Simulation summary

crystal & system & method & remark & result \\
\hline
bare Cu(100) surface & ordered monolayer of the thiol C11H24OS (R-SH → RS* + ½ H2, R = 11-hydroxyundecyl), 3.94 molecules per nm², 1 per cell & rev-vdW-DF2 & without the metal adatoms that real thiolates bind & N_gauche in the tails 0 per cell; avg. no. of bonds to substrate 4 per molecule; average S–Cu bond length (molecule–surface) 2.36 Å \\
hydroxylated (0001) surface of α-Al2O3 with a bridging OH coverage of 15.3 per nm² & ordered monolayer of the silanetriol C10H7F17O3Si (O-H* + R-Si(OH)3 → O-Si(OH)2R* + H2O, R = 1H,1H,2H,2H-perfluorodecyl), 3.41 molecules per nm², 2 per cell & rev-vdW-DF2 & the silanes aren't cross-linked & N_gauche in the tails 0 per cell; avg. no. of bonds to substrate 1 per molecule; average Si–O bond length (molecule–surface) 1.65 Å \\
bare W(110) surface & ordered monolayer of the sulfonic acid C8H18O3S (R-SO3H → RSO3* + ½ H2, R = octyl), 4.04 molecules per nm², 2 per cell & rev-vdW-DF2 & - & N_gauche in the tails 0 per cell; avg. no. of bonds to substrate 3 per molecule; average O–W bond length (molecule–surface) 2.25 Å \\
bare Ru(0001) surface & ordered monolayer of the thiol C12H23F3S (R-SH → RS* + ½ H2, R = 12,12,12-trifluorododecyl), 3.17 molecules per nm², 1 per cell & rev-vdW-DF2 & - & N_gauche in the tails 0 per cell; avg. no. of bonds to substrate 2 per molecule; average S–Ru bond length (molecule–surface) 2.37 Å \\
bare Mo(110) surface & ordered monolayer of the thiol C11H22S (R-SH → RS* + ½ H2, R = undec-10-enyl), 4.09 molecules per nm², 2 per cell & rev-vdW-DF2 & - & N_gauche in the tails 0 per cell; avg. no. of bonds to substrate 3.5 per molecule; average S–Mo bond length (molecule–surface) 2.52 Å \\
bare TiN(100) & ordered monolayer of the phosphonic acid C8H19O3P (R-PO(OH)2 → RPO3H* + ½ H2, R = octyl), 4.48 molecules per nm², 2 per cell & rev-vdW-DF2 & - & N_gauche in the tails 0 per cell; avg. no. of bonds to substrate 2 per molecule; average O–Ti bond length (molecule–surface) 2.07 Å \\
bare Co(0001) & ordered monolayer of the phosphonic acid C8H19O3P (R-PO(OH)2 → RPO3* + H2, R = octyl), 4.76 molecules per nm², 1 per cell & rev-vdW-DF2 & - & N_gauche in the tails 0 per cell; avg. no. of bonds to substrate 6 per molecule; average O–Co bond length (molecule–surface) 2.10 Å \\
clean monoclinic HfO2(-111) & ordered monolayer of the thiol C12H26S (R-SH → RS* + H*, R = dodecyl, H* on a surface anion), 2.29 molecules per nm², 1 per cell & rev-vdW-DF2 & - & N_gauche in the tails 0 per cell; avg. no. of bonds to substrate 2 per molecule; average S–Hf bond length (molecule–surface) 2.74 Å \\
clean monoclinic ZrO2(-111) & ordered monolayer of the thiol C18H38S (R-SH → RS* + H*, R = octadecyl, H* on a surface anion), 2.25 molecules per nm², 1 per cell & rev-vdW-DF2 & - & N_gauche in the tails 0 per cell; avg. no. of bonds to substrate 2 per molecule; average S–Zr bond length (molecule–surface) 2.75 Å \\
bare Cu2O(111) & ordered monolayer of the thiol C10H5F17S (R-SH → RS* + H*, R = 1H,1H,2H,2H-perfluorodecyl, H* on a surface anion), 3.23 molecules per nm², 1 per cell & rev-vdW-DF2 & a non-stoichiometric surface may be more stable; includes a rearrangement of the surface & N_gauche in the tails 0 per cell; avg. no. of bonds to substrate 2 per molecule; average S–Cu bond length (molecule–surface) 2.19 Å \\
adsorbate-free anatase TiO2(101) & ordered monolayer of the phosphonic acid C12H27O3P (R-PO(OH)2 → RPO3H* + H*, R = dodecyl, H* on a surface anion), 2.58 molecules per nm², 1 per cell & rev-vdW-DF2 & - & N_gauche in the tails 0 per cell; avg. no. of bonds to substrate 2 per molecule; average O–Ti bond length (molecule–surface) 2.01 Å \\
clean monoclinic WO3(001) & ordered monolayer of the thiol C12H26S (R-SH → RS* + H*, R = dodecyl, H* on a surface anion), 1.84 molecules per nm², 1 per cell & rev-vdW-DF2 & protons moved, so the layer isn't quite the equation's product & N_gauche in the tails 0 per cell; avg. no. of bonds to substrate 1 per molecule; length of the bond between the molecule's sulfur atom and the surface tungsten atom 2.81 Å \\